[ωB97M-V/C-PCM//B3LYP-D4 with no outer waters and a literature proton hydration energy] addition of H2O to [MoO(OH)4]⁻ with loss of H⁺ to form [MoO(OH)5]²⁻ in aqueous media (remark: the same calculation in ωB97M-V/SMD missed its lab check): −log K_a at 25 °C = 26.7
[transition-state theory on rev-vdW-DF2//r2SCAN+rVV10] Cu2O(100) slab with 5.6 bridge-bonded OH per nm² (native Cu oxide model), reaction O-H* + butanal → O-(butanal·H)*, 1.43 nm² cell, gas at 10 Pa (remark: this method missed its lab check on sticking probabilities; the product can fall back, so it assumes a further step that takes 1 s): log10 of the net rate per site in s⁻¹ at 150 °C, ignoring competing reactions = -9.8, log10 of the net rate per site in s⁻¹ at 250 °C, ignoring competing reactions = -8.2, log10 of the net rate per site in s⁻¹ at 350 °C, ignoring competing reactions = -8.7, log10 of the net rate per site in s⁻¹ at 450 °C, ignoring competing reactions = -9.5
[r2SCAN on r2SCAN+rVV10 geometries] bare, unpassivated (-111) surface of the monoclinic polymorph of HfO2, C atom (bonded to 3 H and Al, and to Hf of the surface) of intact adsorbed AlMe2Cl, coverage 0.76 per nm²: ground-state q_Bader(C) = -0.71 e, Bader charge of C with the core hole (hole charge included) = -1.37 e, change in adsorbate Bader electron population from the ground state to the core-hole state (overestimates electron transfer) = 0.15
[detailed balance with unit sticking on rev-vdW-DF2] CoCp2 adsorbed on Al/Co-terminated CoAl(110) (remark: this method missed its lab check on binding energies; the program warned about an electronic state): log10 k_des(200 °C) in s⁻¹ = 4.2, log10 k_des(300 °C) in s⁻¹ = 6.7, log10 k_des(400 °C) in s⁻¹ = 8.4
[r2SCAN-D4/SMD//B3LYP-D4] aqueous cleavage of the Ge-H bond of GeH(GeH3)2-H (a cluster model of germanium) by acid hydrolysis with H3O⁺, 3 further explicit waters, etchant at 1 mol/L, direct path with no adduct (remark: this method missed its lab check; ωB97M-V's barriers for Ge and SiGe are far above those from measured etch rates): largest free energy barrier at 25 °C measured from the reactants or any preceding minimum = 129.7 kJ mol⁻¹, log10 of the Eyring rate constant per bond (s⁻¹) at 25 °C and 1 M etchant = -9.9
[PBEsol at r2SCAN's lattice] diamond cubic silicon (space group Fd-3m, cubic), Ni_i-C_Si complex, charge 0, Cs symmetry (remark: further local modes may be missing): ⟨d(C–Si)⟩ (defect C, 4 neighbors, 64-site cell, 1 k-point) = 1.998 Å
[r2SCAN+rVV10] TiN (100), bare, reaction [C2H6N]* + Mo(C6H6)2 → [C2H6N]Mo(C6H6)* + C6H6 at a full inhibitor layer of bis(dimethylamino)dimethylsilane (bound by SiMe2(NMe2)2 → SiC4H12N* + C2H6N*; 1.1 per nm²), 1.78 nm² cell (remark: not checked against measurements; from a constrained structure, not a true saddle; its electronic state is in doubt; the true top may be higher): E_a from the adsorbed state = 2.09 eV
[r2SCAN + Kubo-Greenwood on PBEsol geometries] palladium silicide (space group P-62m, hexagonal), anti-site disordering, long-range order parameter 0.90, where 1 is ordered and 0 random, atoms at rest, averaged over directions (remark: not checked against measurements; part may come from the host's own distortion; a cell changed shape, which a film might not allow): residual (zero-temperature) resistivity = 92.7 μΩ·cm
[transition-state theory on optB88-vdW//r2SCAN+rVV10] bare C54-TiSi2(001), reaction HfCl4 → HfCl3* + Cl* at a full inhibitor layer of 3-hexyne (bound by hexyne → C6H9* + H*; 2.6 per nm²), 1.57 nm² cell, gas at 10 Pa (remark: not checked against measurements; an unconfirmed saddle; other bonds change too; the slab has a lower form; with estimated vibrations): Arrhenius activation energy of the reaction from the adsorbed state at 250 °C = 1.37 eV, common logarithm of the forward reaction rate coefficient (per second, from the adsorbed state) at 250 °C = -1.3, lg(k_rev/s⁻¹), T = 250 °C = 11.5, log10 of forward reaction events per site per second at 250 °C, disregarding the reverse reaction = -9.5
[transition-state theory on rev-vdW-DF2//r2SCAN+rVV10] amorphous SiO2 surface bearing 4.1 OH groups per nm², reaction Si(nBu)(OH)3 → C4H11O3Si* + H* (by O-H scission, opening one of the surface's Si-O bonds; Si(nBu)(OH)3 = butyltrihydroxysilane), 1.45 nm² cell, gas at 10 Pa (remark: this method missed its lab check on sticking probabilities; one patch of a glass that a learned potential made; the product can fall back, so it assumes a further step that takes 1 s; the slab has a lower form): log10 of the net rate per site in s⁻¹ at 150 °C, ignoring competing reactions = 0.4, log10 of the net rate per site in s⁻¹ at 250 °C, ignoring competing reactions = -2.5, log10 of the net rate per site in s⁻¹ at 350 °C, ignoring competing reactions = -4.6, log10 of the net rate per site in s⁻¹ at 450 °C, ignoring competing reactions = -6.2
[PBE0-D3(BJ)//ωB97X-D3(BJ)] gas-phase dissociative ionization e⁻ + GaH(OEt) → GaH⁺ + OEt + 2 e⁻ (remark: not checked against measurements; a structure keeps a stray imaginary mode): thermochemical onset at 0 K = 10.60 eV
[CCSD(T)//ωB97X-D3(BJ)] electron-induced loss of a singly charged chlorine cation from gas-phase MoOCl leaving neutral MoO and 2 free electrons (remark: not checked against measurements; some of this molecule's thresholds have a large triples correction): thermochemical onset at 0 K = 17.65 eV
[detailed balance with unit sticking on rev-vdW-DF2] Cu(111) with adsorbed CH3NC(CH3)NCO (remark: this method missed its lab check on binding energies): log10 k_des(200 °C) in s⁻¹ = 5.9, log10 k_des(300 °C) in s⁻¹ = 8.0, log10 k_des(400 °C) in s⁻¹ = 9.5
[HSE06] sinoite (disilicon dinitride oxide), Ge_Si, charge -1, spin 1/2, about C1 symmetry, nucleus: Si with 1 O at 1.64 Å and 3 N at 1.67 to 1.73 Å, 3.01 Å from the atom with the most spin (remark: this charge is never the stable one): Voronoi spin population of the atom = 0.008 electrons, PAW-sphere s spin population of the atom = -0.001 electrons, p-orbital spin population in the atom's PAW sphere = 0.001 electrons, N_d↑ − N_d↓ in the atom's PAW sphere = 0.003 electrons
[HSE06] wurtzite aluminum nitride, N_i, charge -2, spin 1/2, about Cs symmetry, nucleus: Al with 4 N at 1.77 to 1.90 Å, 3.1 Å from the atom with the most spin (remark: this charge is never the stable one): Voronoi spin population of the atom = 0.007 electrons, PAW-sphere s spin population of the atom = -0.001 electrons, N_d↑ − N_d↓ in the atom's PAW sphere = 0.004 electrons
[RPBE] NiAl(110)/C/NiAl(110) sandwich (CsCl-type NiAl, 6.9 C atoms per nm²), listed from the bottom up, close-packed rows parallel (remark: the same calculation in r2SCAN missed its lab check; an idealized interface; a lower structure may exist): work of separation W_sep at the weakest plane = 2.11 J/m²
[rev-vdW-DF2] atomic O adsorbed on Ir(111) precovered with 1.2 (MeCp) per nm², 1.61 nm² cell: sum of net atomic Bader charges over the adsorbate = -0.80 e, ΔΦ_ads = 0.04 eV, ω_max of the adsorbate (harmonic) = 486 cm^-1
[ωB97M-V/SMD//B3LYP-D4] second transition state in the aqueous cleavage of the B-O bond of [B(OH)3-OSiH3]⁻ (a cluster model of borosilicate glass) by F⁻, 3 further explicit waters, etchant at 1 mol/L, dissociative path; at this point: B-F forms (remark: continuum solvation is poor at so high a charge): IAO partial charge of the central B = 0.92 e, intrinsic atomic orbital (IAO) charge of the departing oxygen = -1.05 e, Wiberg index for the partially formed B-F bond = 0.27
[r2SCAN-D4/SMD//B3LYP-D4] the aqueous cleavage of the Si-O bond of Si(NH2)2(OH)-OSiH3 (a cluster model of silicon oxynitride) by H3PO4, 3 further explicit waters, etchant at 1 mol/L, associative path (remark: this method missed its lab check; the change with temperature is unreliable; probably overstates the barrier, as another protonated group would leave first; a lower path may exist): log10 of the Eyring rate constant per bond (s⁻¹) at 80 °C and 1 M etchant = 1.7, log10 of the Eyring rate constant per bond (s⁻¹) at 160 °C and 1 M etchant = 3.8
[B2GP-PLYP-D3(BJ)//ωB97X-D3(BJ)] gas-phase dissociative electron attachment e⁻ + TiCp(OMe) → TiCp⁻ + OCH3 (remark: not checked against measurements; a ground state's spin is unsure): thermochemical onset at 0 K = 4.65 eV
[HISS] alpha-aluminum oxide, Ca_Al, net spin 1 μB at charge 0 and 0 μB at charge -1 (remark: such values missed their lab check): FWHM at 0 K of the luminescence from electron capture by a centre of charge 0 = 0.92 eV
[HSE06] indium gallium zinc oxide (space group R3m, rhombohedral), vanadium-for-Zn substitution, with the pure elements as reservoirs (remark: a hybrid suits this metal reservoir poorly; not checked against measurements): defect formation enthalpy with the Fermi energy at midgap = -4.48 eV, most stable charge state with the Fermi level at midgap = 3 e, defect formation energy at the valence band maximum (q = +3) = -9.04 eV, defect formation energy at the valence band maximum (q = +2) = -7.49 eV, defect formation energy at the valence band maximum (q = +1) = -5.43 eV
[ωB97M-V without VV10//ωB97X-D3(BJ)] gaseous VO(OiPr)2, name: diisopropoxooxovanadium (remark: not checked against measurements): mean electronic polarisability at zero frequency = 18.1 Å^3
[r2SCAN] tantalum arsenide (space group I4_1md, tetragonal), freestanding [110]-oriented nanowire, 1.28 nm in diameter,, 36 atoms per repeat, as Ta18As18, 300 K, current along the wire (remark: not checked against measurements; partly reconstructed from the ideal cut; the k-mesh may miscount a channel): ballistic Landauer conductance at μ − E_F = -0.2 eV = 4.92 G₀, ballistic Landauer conductance at μ − E_F = -0.1 eV = 4.35 G₀, ballistic Landauer conductance at μ − E_F = +0.1 eV = 4.01 G₀, ballistic Landauer conductance at μ − E_F = +0.2 eV = 3.06 G₀